First-principles data

With DFT-HSE06, we obtain for the Zn-H pair (Zn_Al–H_i) in Al1 N1 (N↑ − N↓ equivalent to 1 μB at q = +1 and 0 μB at q = 0) a (0/+1) donor level above the valence band of 0.09 eV and a (0/+1) donor level below the conduction band of 5.50 eV.
Calculations on Pb substituting for Mg in MgAl2O4 spinel with G0W0@r²SCAN + r²SCAN relaxation energies (remark: spin-orbit coupling matters here, and is left out; the host's gap may be too narrow; not converged with the cell's size; not checked against measurements) yield a (+1/+2) double donor level above the valence band of 3.20 eV and a (0/+1) donor level above the valence band of 3.96 eV.
With DFT-HSE06, we obtain for the In-Pt pair (In_Si–Pt_Si) in Si (lowest formation energy configuration for each q) (remark: the spin is unsure) a (−1/0) acceptor level above the valence band of 0.70 eV, a pressure coefficient of the (0/-1) transition level relative to the valence band maximum of -7 meV/GPa and a pressure coefficient of the depth of the (0/-1) charge transition level below the conduction band edge of -11 meV/GPa.
Calculations on Mo substituting for Ga in As1 Ga1 (N↑ − N↓ equivalent to 2 μB at q = +1 and 1 μB at q = 0) with DFT-r2SCAN (remark: the spin is unsure; this method missed its lab check) yield a (0/+1) donor level above the valence band of 0.69 eV and a (0/+1) donor level below the conduction band of 0.27 eV.
With DD-RSH-CAM, we obtain for Mn substituting for Sc in Al7 N8 Sc1 (Cm) (chemically ordered alloy) (remark: less sure for a partly filled d or f shell; the carriers may be the host's own; a charge may not be stable; this method missed its lab check) a (+2/+3) triple donor level above the valence band of 0.51 eV and a (+2/+3) triple donor level below the conduction band of 5.49 eV.
Calculations on As at an interstitial site in Te1 Zn1 with DD-RSH-CAM (remark: a lower state may be missing; spin-orbit coupling matters here, and is left out; a charge may not be stable; this method missed its lab check) yield a (+1/+3) transition level above the valence band of 0.13 eV and a (+1/+3) transition level below the conduction band of 2.68 eV.
Calculations on W at an interstitial site in zinc-blende ZnS with DD-RSH-CAM (remark: a lower state may be missing; spin-orbit coupling matters here, and is left out; less sure for a partly filled d or f shell; this method missed its lab check) yield a (−1/0) acceptor level above the valence band of 3.88 eV and a (−1/0) acceptor level below the conduction band of 0.21 eV.
Calculations on Ba substituting for Ga in Al1 Ga1 Sb2 (P-4m2) (chemically ordered alloy) with r²SCAN+rVV10 with HSE06 band edges (remark: spin-orbit coupling matters here, and is left out; this method missed its lab check) yield a (−1/0) acceptor level above the valence band of 0.21 eV and a (−1/0) acceptor level below the conduction band of 0.89 eV.
Calculations on P substituting for Se in Mg1 Se2 Zn1 (P-4m2) (chemically ordered alloy) with r²SCAN+rVV10 with HSE06 band edges (remark: the host's gap may be too narrow; this method missed its lab check) yield a (−1/0) acceptor level above the valence band of 1.06 eV and a (−1/0) acceptor level below the conduction band of 1.88 eV.
With G0W0@r²SCAN + r²SCAN relaxation energies, we obtain for Pt at an interstitial site in B4 C1 (Cm) (remark: a lower state may be missing; spin-orbit coupling matters here, and is left out; less sure for a partly filled d or f shell; the host's gap may be too narrow; not converged with the cell's size; not checked against measurements) a (0/+1) donor level above the valence band of 0.96 eV and a (−2/0) transition level above the valence band of 3.21 eV.
With DFT-HSE06, we obtain for Mg on Ga's site next to a vacancy of Ga in zinc-blende GaP (F-43m) (in its lowest form at each charge) (remark: the pair may not be bound; not checked against measurements) a (−4/−3) transition level above the valence band of 1.70 eV.
With G0W0@r²SCAN + r²SCAN relaxation energies, we obtain for Na substituting for Ge in zinc-blende GeSi (remark: not converged with the cell's size; not checked against measurements) a (0/+1) donor level above the valence band of 0.29 eV.